Q: What does r2SCAN meta-GGA give for tetragonal Zr₂NbIn (P4/mmm)?
A: The electronic density of states at the Fermi level N(EF) is 0.87 per eV per atom.

Q: What does r2SCAN meta-GGA give for Ti6InSb (Amm2)?
A: The minimum Ti–Ti interatomic distance is 2.77 Å, the shortest Ti–In bond length is 2.86 Å and the shortest Ti–Sb bond length is 2.87 Å.

Task: estimate the r2SCAN meta-GGA result for orthorhombic Sr₃Ag₃Au₂ (Cmcm).
Answer: ⟨V_Bader⟩(Sr) 20.8 Å3, ⟨V_Bader⟩(Ag) 29.5 Å3 and ⟨V_Bader⟩(Au) 31.7 Å3

Task: estimate the r2SCAN meta-GGA result for monoclinic Zr₂Ta₃Ga₄ (P2₁/c).
Answer: electric field gradient (EFG) Vzz at zirconium nuclei -3.46 ×10²¹ V/m², zirconium electric field gradient (EFG) asymmetry parameter 0.76, magnitude of CQ(Zr) 14.7 MHz and highest zero-field quadrupole resonance frequency of the Zr nuclei 4.05 MHz

Q: What does r2SCAN meta-GGA give for tetragonal MgNi₄Si₂ (I4/mcm)?
A: The ⟨V_Bader⟩(Mg) is 6.1 Å3, the ⟨V_Bader⟩(Ni) is 13.4 Å3 and the ⟨V_Bader⟩(Si) is 13.6 Å3.

Q: What does r2SCAN meta-GGA give for monoclinic Ba₃Ga₂Ge₂ (C2/m)?
A: The number of 4s electrons per germanium atom in filled states is 1.6, the DOS-weighted average of E − EF over occupied Ge 4s states is -7.89 eV, the number of 4p electrons per germanium atom in filled states is 3.6 and the DOS-weighted average of E − EF over occupied Ge 4p states is -1.73 eV.

Task: estimate the r2SCAN meta-GGA result for rhombohedral Mg₂HfSnO₆ (R3).
Answer: elastic shear modulus 99.4 GPa, elastic modulus 251 GPa, Poisson's ratio σ 0.26, ρ 6.52 g/cc, bulk modulus 175 GPa and universal anisotropy index A^U 0.03

Q: What does r2SCAN meta-GGA give for tetragonal LaPt₃As (I4mm)?
A: The PDOS(EF) of lanthanum 5d orbitals per eV per atom of La is 0.35, the PDOS(EF) of lanthanum 4f orbitals per eV per atom of La is 0.076, the PDOS(EF) of platinum 5d orbitals per eV per atom of Pt is 0.37, the PDOS(EF) of arsenic 4s orbitals per eV per atom of As is 0.038 and the PDOS(EF) of arsenic 4p orbitals per eV per atom of As is 0.43.

Task: estimate the HSE06 hybrid DFT result for monoclinic Rb₃CePu₂Se₆ (C2/m).
Answer: computed Eg 2.04 eV

Task: estimate the r2SCAN+rVV10 shifted to the HSE06 gap result for triclinic C₁₁H₁₃N₃O₃ (P-1).
Answer: static refractive index n(0) 1.71, ion-clamped dielectric constant 2.93, refractive index n (λ = 589 nm) 1.75, long-wavelength Δn 0.184, birefringence Δn at 589 nm 0.199 and Abbe number 29

Q: What does HSE06 hybrid DFT give for trigonal TlCrMo₂O₈ (P-3m1)?
A: The computed lowest direct bandgap is 4.19 eV and the computed band gap with SOC is 4.15 eV.

Q: What does r2SCAN meta-GGA give for cubic BaScMg₄ (F-43m)?
A: The optical dielectric constant (real part, 633 nm) is 5.3 and the ε2 at 633 nm is 13.

Q: What does r2SCAN+rVV10 give for orthorhombic MgSb₂ (Immm)?
A: The single-crystal elastic constant C44 is 25.1 GPa, the single-crystal elastic constant C55 is 20.5 GPa and the single-crystal elastic constant C66 is 36.1 GPa.

Q: What does r2SCAN+rVV10 give for triclinic C₁₂H₃₀N₄O₄ (P-1)?
A: The ratio of bulk modulus to shear modulus is 2.65, the speed of sound (longitudinal) is 4.57 km/s, the vt is 2.29 km/s, the mean sound velocity vm is 2.57 km/s, the Debye temperature (ΘD) is 389 K and the κph,min is 1.3 W/mK.

Q: What does r2SCAN+SOC give for KLuP2S6 (P-1)?
A: The SOC-induced valence-band spin splitting is 0.00 meV, the valence-band spin-splitting coefficient α is 0.00 eV Å, the energy separation of the spin-split conduction bands is 0.00 meV and the conduction-band spin-splitting coefficient α is 0.00 eV Å.

Q: What does r2SCAN+rVV10 give for Cs2SrZn2S4 (C2/m)?
A: The effective electron mass in the b direction is 0.26 m0, the me* (17° from [100]) is 0.38 m0 and the conduction-band effective mass at 17° from the normal to the (001) plane is 0.40 m0.